Simulation summary

Formula  Symmetry  Case  Theory  Remark  Result
Ni5Ga3  Cmmm  +1% uniaxial strain along [100]  PET-OMat-S (machine-learned potential)  -  energy relative to the unstrained cell 0.336 meV/atom; uniaxial stress, positive in tension 0.902 GPa
ordered CuIn<sub>0.5</sub>Al<sub>0.5</sub>S<sub>2</sub>  I-4  (001) plane strained biaxially by +1%  PET-OMat-S (machine-learned potential)  -  energy relative to the unstrained cell 0.957 meV/atom; mean in-plane stress, positive in tension 0.760 GPa
Mg2SSe  P-4m2  -0.8% uniaxial strain along [001]  PBEsol  -  energy relative to the unstrained cell 0.120 meV/atom; uniaxial stress, positive in tension -0.190 GPa
ZrS (zirconium monosulfide)  P4/nmm  (001) plane strained biaxially by -2.25%  rev-vdW-DF2  doubtful  energy relative to the unstrained cell 14.31 meV/atom
WMoO6  P4cc  +1% biaxial strain in the (001) plane  LDA  doubtful: it includes the strain energy of another functional's geometry  energy relative to the unstrained cell 3.155 meV/atom
ordered Hf<sub>0.5</sub>Zr<sub>0.25</sub>Ti<sub>0.25</sub>N  P2/m  (100) plane strained biaxially by +1%  MACE-MPA-0 (machine-learned potential)  -  energy relative to the unstrained cell 3.166 meV/atom; mean in-plane stress, positive in tension 4.430 GPa
In3GaN3As  P3m1  +2% biaxial strain in the (11-20) plane  SevenNet-0 (machine-learned potential)  doubtful: it relaxed to a cell whose proportions differ from the given one's by over 8%  energy relative to the unstrained cell 3.911 meV/atom; mean in-plane stress, positive in tension 1.848 GPa
NaCuS  P4/nmm  (001) plane strained biaxially by +2%  PET-MAD-S 1.6 (machine-learned potential)  -  energy relative to the unstrained cell 3.997 meV/atom; mean in-plane stress, positive in tension 1.834 GPa